First-principles data

- ordered ScP₀.₅As₀.₅ in P6₃/mmc, no. 194, (11-20) surface plane, thickness t = 7.5 Å: HSE computed band gap 0.43 eV
- double perovskite Sr₂CeIrO₆, (010) surface plane, thickness t = 11.7 Å: GGA-PBEsol mean distance to the nearest neighbour 2.091 Å, distance between the film's outermost nuclei 10.66 Å, shortest distance between two atoms 1.858 Å
- aluminum tantalum carbide AlTaC₂ in P3m1, no. 156, Si dopant on an Al site, 1-in-9 replacement: HSE density of states within about 0.4 eV of the Fermi level 0.066 states/eV per atom
- CaNi₅ intermetallic in P6/mmm, no. 191, neutral Ca monovacancy, 36-atom supercell, Ni-rich conditions: r²SCAN defect formation energy 2.80 eV
- Nb2WS5Se in Cm, neutral W vacancy, 36-atom cell, from the pure elements: rev-vdW-DF2 (remark: doubtful: it includes the strain energy of another functional's geometry) defect formation energy 5.20 eV
- SrS₂O₆ in R3, no. 146: HSE06+D3 computed smallest direct gap 7.402 eV
- NbVMo8Si6 in C2, neutral Nb-on-Mo antisite, 32-atom cell, from the pure elements: HSE (remark: doubtful: it includes the strain energy of another functional's geometry) defect formation energy -0.68 eV
- Sc4GeS3 in I4/mmm, (100) surface, 13.1 Å film: vdW-DF-C09 work function 3.24 eV
- MgTa2S4 in Imm2, neutral S vacancy (4-fold site), 35-atom cell, from the pure elements: HSE (remark: doubtful: it includes the strain energy of another functional's geometry) defect formation energy 3.77 eV
- Sr₃Au₂ intermetallic in R-3, no. 148, Ga dopant on an Au site, 1-in-12 replacement: optB88-vdW density of states within about 0.4 eV of the Fermi level 0.725 states/eV per atom
- ordered Cs₀.₅Rb₀.₅CaBi in P4mm, no. 99, neutral Cs monovacancy, 24-atom supercell: r²SCAN (remark: doubtful: a label or description may not fit the structure that was computed) mean outward shift of the defect site's first shell of neighbours -0.064 Å
- Sc₈ZnCuSe₂S₄ in C2/m, no. 12: GGA-PBEsol density of states within about 0.4 eV of the Fermi level 0.547 states/eV per atom, energy of mixing from Sc4CuSeS2 and Sc4ZnSeS2 in the P2/m structure 1.484 meV/atom
- TiRu2Ge in Fm-3m: HSE computed band gap 0.69 eV
- vanadium tantalum oxide VTaO₄ in P2₁/c, no. 14, (001) surface plane, thickness t = 7.5 Å: HSE net moment 0.33 μB per atom
- iridium palladium nickel silicide IrPd₃Ni₄Si₈ in Cm, no. 8, neutral H interstitial, 32-atom supercell, elemental reference states: PET-OMat-S (machine-learned potential) defect formation energy 0.78 eV
- indium gallium phosphide In₂GaP₃ in Pmn2₁, no. 31, neutral O interstitial, 24-atom supercell, elemental reference states: MACE-MPA-0 (machine-learned potential) defect formation energy -1.58 eV